Simulation summary

| formula | symmetry | system | method | remark | result | experiment |
|---|---|---|---|---|---|---|
| Zn3BeS4 | R3m | - | r²SCAN | signs depend on the cell's orientation | piezoelectric strain coefficient (d15) 0.9 pC/N; piezoelectric strain coefficient (d22) 0.5 pC/N; piezoelectric strain coefficient (d31) 0.5 pC/N; piezoelectric strain coefficient (d33) -0.9 pC/N | - |
| kagome Fe3Sn2 | R-3m | - | r²SCAN | - | mean on site force constant (Fe) 114 N/m; mean on site force constant (Sn) 134 N/m | - |
| stannite copper zinc tin selenide | - | - | r²SCAN | may be too low, without LO-TO splitting | highest phonon frequency 243 cm-1 | - |
| W₂MoSe₄S₂ | P3m1 | - | r²SCAN | - | refractive indices for light polarised (across c) 3.767; refractive indices for light polarised (along c) 2.317 | - |
| CaMgF₄ | C2/c | at a temperature of 600 K | r²SCAN | - | lattice thermal conductivity within one 100 nm grain (a) 2.6 W/(m K); lattice thermal conductivity within one 100 nm grain (b) 2.0 W/(m K); lattice thermal conductivity within one 100 nm grain (c) 2.6 W/(m K) | - |
| Cu₂CdSnSe₃S | Cm | - | r²SCAN | without LO-TO splitting | highest zone-center phonon 309 cm-1 | - |
| Sc2S3 | C2/m | - | r²SCAN | - | formation energy -2.19 eV/atom | Sc2S3 (Fddd): formation enthalpy = -1171.5 kJ/mol (298 K) |
| inverse spinel dizinc stannate | Imma | - | r²SCAN | - | percent change of axes for 1 percent of volume (a) 0.39; percent change of axes for 1 percent of volume (b) 0.24; percent change of axes for 1 percent of volume (c) 0.37 | - |
| YbZn₂Sb₂ | P3̄m1 | - | r²SCAN | - | phonon energy below which half of the resistivity at 77 K lies 5.2 meV | - |
| PdAuF6 | P-1 | - | r2SCAN+rVV10 | - | calculated least direct gap 0.83 eV; calculated band gap with spin-orbit coupling 0.46 eV | - |
| mercury thioindate (HgIn₂S₄) | Fd3̄m | - | r²SCAN | without LO-TO splitting | highest zone-center phonon 351 cm-1 | - |
| Cu₂InBS₄ | I4̄ | - | r2SCAN + spin-orbit coupling | - | undoped Seebeck coefficient with scattering by density of states (900 K) -789 μV/K | - |
| B₂AsP | I4̄2d | - | HSE06 + spin-orbit coupling | - | undoped Seebeck coefficient with scattering by density of states (900 K) 38 μV/K | - |
| sodium tetratitanate (Na₂Ti₄O₉) | C2/m | - | r²SCAN | - | strongest infrared line 477 cm-1; strongest infrared line's intensity 5622 km/mol; total infrared intensity 18695 km/mol; highest polar longitudinal frequency 976 cm-1 | - |
| LiVO₂ | C2/m | at a temperature of 600 K | r2SCAN+U | - | median speed (heat carriers along the worst direction) 2.7 km/s; median lifetime (heat carriers along the worst direction) 1.7 ps | - |
| Fe4Ir2GaSi | P-4m2 | - | PBEsol | - | resistivity at 300 K 14.0 μΩ cm | - |
| LaY₁₅O₂₄ | C2 | holes | r2SCAN + spin-orbit coupling | The holes are so heavy that they may hop rather than move in bands, which the calculation assumes | Seebeck coefficient at 900 K (doping 1e+18 per cm³) 838 μV/K; Seebeck coefficient at 900 K (doping 1e+19 per cm³) 640 μV/K; Seebeck coefficient at 900 K (doping 1e+20 per cm³) 442 μV/K; Seebeck coefficient at 900 K (doping 1e+21 per cm³) 245 μV/K | - |
| double perovskite Sr₂CoTeO₆ | - | at a temperature of 300 K | r2SCAN+U | - | median free path (heat carriers) 14 nm; median speed (heat carriers) 2.8 km/s; median lifetime (heat carriers) 4.4 ps | - |
| GdZnPO | R-3m | - | r²SCAN | - | rms displacement at 298 K (O, c) 0.075 Å; rms displacement at 298 K (O, perpendicular to c) 0.079 Å | - |
| MnCrSb₂O₈ | Cmmm | at a temperature of 600 K | r2SCAN+U | - | cubic forces at classical thermal displacements percent of harmonic 19; four phonon percent of heat carrying phonons scattering 7; tunnelling percent of conductivity 5 | - |
| Sn₂TeSe₆ | C2/m | holes | r2SCAN + spin-orbit coupling | The undoped crystal's own electrons and holes change the coefficient by 10 μV/K or more up to 10¹⁹ per cm³ at 600 K and up to 10²⁰ at 900 K, and the second set's often at heavier doping and lower temperature too. Those values, of which some even have their sign reversed, hang on the gap, and on giving electrons and holes the same relaxation time. r2SCAN usually makes a gap too narrow. HSE06 gives these bands a gap of 0.58 eV | Seebeck coefficient at 900 K (doping 1e+18 per cm³) -52 μV/K; Seebeck coefficient at 900 K (doping 1e+19 per cm³) 24 μV/K; Seebeck coefficient at 900 K (doping 1e+20 per cm³) 232 μV/K; Seebeck coefficient at 900 K (doping 1e+21 per cm³) 89 μV/K | - |
| Re₄Si₇ | Cm | electron carriers | HSE06 + spin-orbit coupling | - | Seebeck coefficient at 300 K (doping 1e+18 per cm³) -431 μV/K; Seebeck coefficient at 300 K (doping 1e+19 per cm³) -247 μV/K; Seebeck coefficient at 300 K (doping 1e+20 per cm³) -106 μV/K; Seebeck coefficient at 300 K (doping 1e+21 per cm³) -17 μV/K | - |
| CsBiSiS₄ | P2₁/c | - | r2SCAN+rVV10 | - | rms displacement along one axis at 298 K (Cs) 0.170 Å; rms displacement along one axis at 298 K (Bi) 0.124 Å; rms displacement along one axis at 298 K (Si) 0.112 Å; rms displacement along one axis at 298 K (S) 0.128 Å | - |
| In3AlSb4 | I-42m | electrons | HSE06 + spin-orbit coupling | - | highest power factor over relaxation time (with a coefficient of at least 100 microvolt per K, 300 K) 0.79 ×10¹⁰ W/(m K² s) | - |